{"formula": "hexagonal Al2 Pt3 Zr1", "sg": "P63/mmc, hexagonal", "case": "Si substituting for Al, substituted fraction x = 1/12", "xc": "r²SCAN+rVV10", "energy of substitution [eV]": 0.92}
{"formula": "trigonal Al3 Ni2 Ru1", "sg": "P-3m1, trigonal", "case": "neutral Al-site vacancy (next to 5 Ni and 3 Ru), 36-atom host supercell", "xc": "MS-PBEl", "DOS near EF (about ±0.4 eV) [states/eV per atom]": 0.478}
{"formula": "orthorhombic Mo1 Re1 Se4", "sg": "Pmmn, orthorhombic", "case": "two-dimensional (2D) nanosheet, 4-layer-thick film", "xc": "rVV10", "energy of cleavage [J/m^2]": 0.50}
{"formula": "Heusler TbPd2Sn", "xc": "DFT-HSE06", "net magnetic moment μ [μB per atom]": 1.53}
{"formula": "rhombohedral S2 Zr1", "sg": "R-3m, rhombohedral", "case": "two-dimensional (2D) nanosheet, 2-layer-thick film", "xc": "r²SCAN+D3(BJ)", "directional harmonic mean hole mass ⟨1/mh*⟩⁻¹ [m0]": 0.286}
{"formula": "rhombohedral Ba1 Bi1 Br1 Ca1(10-11)", "sg": "R-3m, rhombohedral", "case": "d_slab = 13.5 Å", "xc": "DFT-PBEsol", "ionization energy [eV]": 3.65}
{"formula": "LaNiO6I", "sg": "P312", "xc": "DFT-r2SCAN", "net magnetic moment μ [μB per atom]": 0.22}
{"formula": "monoclinic Al4 La1 Sc1", "sg": "C2/m, monoclinic", "case": "neutral Sc on the La site, 36-atom cell, chemical potentials of the pure elements", "xc": "DFT-r2SCAN", "E_f [eV]": -0.01}